HgCdMgS3 (Cm, monoclinic), Cd_{Mg}^0 (site 2 of 2), 24-atom supercell, referenced to the pure elements by PBEsol -> formation energy 1.55 eV
Y3Fe4Ga4 (I-42m), neutral Y vacancy, 33-atom cell, from the pure elements by HSE06 (remark: doubtful: it includes the strain energy of another functional's geometry) -> formation energy 1.80 eV
Al3Cu2Ti (Pm, monoclinic), V_{Cu}^0 (9-fold site), 24-atom supercell, referenced to the pure elements by PET-MAD-S 1.6 (machine-learned potential) -> formation energy 0.74 eV
Ba3Ag8Ga3 (P-1), neutral Ba vacancy (18-fold site), 28-atom cell, from the pure elements by HSE06 (remark: doubtful: it includes the strain energy of another functional's geometry) -> formation energy 1.88 eV
Ru4Ca3Ge4 (I-43m, cubic), Ge_{Ca}^0, 44-atom supercell, referenced to the pure elements by MACE-MPA-0 (machine-learned potential) -> formation energy 1.91 eV
InCdGaF6 (P312), neutral F interstitial, 27-atom cell, from the pure elements by PBEsol -> formation energy -1.92 eV
Cr5NaSe8 (C2/m, monoclinic), V_{Se}^0 (site 1 of 4), 28-atom supercell, referenced to the pure elements by PET-OMat-S (machine-learned potential) -> formation energy 2.26 eV
In4Se3S (R3m, rhombohedral), V_{In}^0 (site 4 of 4), 32-atom supercell, referenced to the pure elements by r2SCAN+rVV10 (remark: doubtful: it includes the strain energy of another functional's geometry) -> formation energy 2.78 eV
TiAl7 (Fm-3m), neutral Ti-on-Al antisite (next to 10 Al and 2 Ti), 32-atom cell, Ti-rich by r2SCAN+rVV10 (remark: doubtful: it includes the strain energy of another functional's geometry) -> formation energy -1.09 eV
Au2RhY (I4/mmm, tetragonal), Y_{Au}^0, 36-atom supercell, referenced to the pure elements by PBEsol -> formation energy -0.07 eV
tetragonal BiOBr (P4/nmm), neutral O vacancy, 24-atom cell, from the pure elements by SevenNet-0+D3(BJ) (machine-learned potential) (remark: doubtful) -> formation energy 4.14 eV
AuRh2La2 (Cmmm, orthorhombic), V_{Au}^0, 25-atom supercell, referenced to the pure elements by BEEF-vdW (remark: doubtful: it includes the strain energy of another functional's geometry) -> formation energy 1.98 eV
AlInN2 (Pmn21, orthorhombic), In_{Al}^0 (site 2 of 2), 32-atom supercell, referenced to the pure elements by r²SCAN -> formation energy 3.03 eV
GaAgAu2Sc4 (R-3m, rhombohedral), V_{Ag}^0, 32-atom supercell, referenced to the pure elements by r²SCAN -> formation energy 0.96 eV
RuMo2NbN4 (P3m1, trigonal), V_{Ru}^0, 32-atom supercell, referenced to the pure elements by optB88-vdW (remark: doubtful: it includes the strain energy of another functional's geometry) -> formation energy -2.26 eV
Al3Cu3Ti2 (Pmmm, orthorhombic), Cu_{Ti}^0, 32-atom supercell, referenced to the pure elements by AM05 (remark: doubtful: it includes the strain energy of another functional's geometry) -> formation energy 0.99 eV
Sn3Ge2SiN8 (R3m, rhombohedral), V_{Ge}^0 (6-fold site), 56-atom supercell, referenced to the pure elements by LDA (remark: doubtful: it includes the strain energy of another functional's geometry) -> formation energy 6.38 eV
Sn3Pb4S7 (Cm, monoclinic), V_{Pb}^0 (site 3 of 4), 42-atom supercell, referenced to the pure elements by MS0 (remark: doubtful: it includes the strain energy of another functional's geometry) -> formation energy 1.08 eV
Zn2CdMg3Se6 (Cm, monoclinic), Cd_{Zn}^0 (site 2 of 2), 36-atom supercell, referenced to the pure elements by r2SCAN+D3(BJ)-ATM -> formation energy 0.12 eV
In3AlAs4 (Pm), neutral As vacancy (site 2 of 8), 32-atom cell, from the pure elements by HSE06 (remark: doubtful: it includes the strain energy of another functional's geometry) -> formation energy 2.70 eV
PdK5O2I (P4/mmm, tetragonal), V_{I}^0, 36-atom supercell, referenced to the pure elements by r2SCAN+D3(BJ) -> formation energy 4.44 eV
InCu2AuS4 (I-42m, tetragonal), V_{Au}^0, 32-atom supercell, referenced to the pure elements by PBEsol -> formation energy 0.91 eV
TlKRb2Br4 (P2/m, monoclinic), V_{Rb}^0 (site 2 of 2), 32-atom supercell, referenced to the pure elements by MACE-MPA-0 (machine-learned potential) -> formation energy 3.21 eV
MgSc2SnN4 (Pmm2), neutral Sc vacancy (site 2 of 2), 32-atom cell, from the pure elements by MACE-MPA-0 (machine-learned potential) -> formation energy 7.85 eV